DFT results

Sr6HfO8 (space group Fm-3m)
functional: r2SCAN meta-GGA
bulk modulus: 94 GPa

K$_2$TeSe$_3$ (space group P2$_1$/c)
functional: r2SCAN meta-GGA
bulk modulus: 11 GPa

BaLa$_5$Te$_8$ (space group I-4)
functional: DFT (PBEsol)
bulk modulus: 54 GPa

LiSr$_2$Ge$_3$ (space group Fmmm)
functional: r2SCAN meta-GGA
bulk modulus: 44 GPa

Zr$_2$CN (space group R-3m)
functional: DFT (PBEsol)
bulk modulus: 253 GPa

Ge$_2$Te$_3$ (space group P-31m)
functional: r2SCAN meta-GGA
bulk modulus: 22 GPa

Zr4ZnGa10Al (space group P4mm)
functional: r2SCAN+rVV10
bulk modulus: 111 GPa

BiInS$_2$ (space group Cmcm)
functional: r2SCAN+rVV10
bulk modulus: 40 GPa

Zr5Ir3 (space group P63/mcm)
functional: r2SCAN meta-GGA
bulk modulus: 168 GPa

La$_2$Rh$_3$Cu (space group R-3m)
functional: r2SCAN meta-GGA
bulk modulus: 129 GPa

LaMgNi8B2 (space group P6/mmm)
functional: r2SCAN meta-GGA
bulk modulus: 162 GPa

K2Sn(SO4)2 (space group R-3m)
functional: r2SCAN meta-GGA
bulk modulus: 48 GPa

LiLaNi (space group Cmcm)
functional: r2SCAN meta-GGA
bulk modulus: 30 GPa

IrPTe (space group Pbca)
functional: r2SCAN meta-GGA
bulk modulus: 158 GPa

Nb$_{15}$PtC$_8$ (space group Cm)
functional: r2SCAN meta-GGA
bulk modulus: 227 GPa

GdNi$_2$P$_2$ (space group I4/mmm)
functional: r2SCAN meta-GGA
bulk modulus: 152 GPa

Mg$_2$HgCdS$_4$ (space group P-4m2)
functional: r2SCAN+rVV10
bulk modulus: 61 GPa

Hf$_2$AlB (space group P6$_3$/mmc)
functional: r2SCAN meta-GGA
bulk modulus: 112 GPa

Li$_{18}$PdTa$_{17}$O$_{36}$ (space group P3m1)
functional: r2SCAN meta-GGA
bulk modulus: 166 GPa

Sc$_5$Si$_2$Te (space group I4/mcm)
functional: r2SCAN+rVV10
bulk modulus: 85 GPa

La$_3$Al$_2$Sn$_2$ (space group Immm)
functional: DFT (PBEsol)
bulk modulus: 62 GPa

ZnGaAlSe$_4$ (space group I-4)
functional: r2SCAN meta-GGA
bulk modulus: 44 GPa

Al2SbP (space group I-42d)
functional: r2SCAN meta-GGA
bulk modulus: 71 GPa

MgMnHf$_2$O$_6$ (space group R3)
functional: r2SCAN+U
bulk modulus: 160 GPa

Sc$_7$Si$_2$Te$_2$ (space group Imm2)
functional: r2SCAN+rVV10
bulk modulus: 80 GPa

Zr$_3$Tc$_2$In (space group P-3m1)
functional: r2SCAN+rVV10
bulk modulus: 155 GPa

NdZnSbO (space group P4/nmm)
functional: r2SCAN+rVV10
bulk modulus: 73 GPa

ScHf5N4 (space group C2/m)
functional: r2SCAN+rVV10
bulk modulus: 206 GPa

Y$_2$Cu$_3$ (space group Cmce)
functional: r2SCAN meta-GGA
bulk modulus: 84 GPa

Li2NiO2 (space group P-3m1)
functional: r2SCAN+U
bulk modulus: 129 GPa

VPt$_8$ (space group I4/mmm)
functional: r2SCAN meta-GGA
bulk modulus: 272 GPa

silicon monophosphide (SiP) (space group P6$_3$/mmc)
functional: r2SCAN+rVV10
bulk modulus: 42 GPa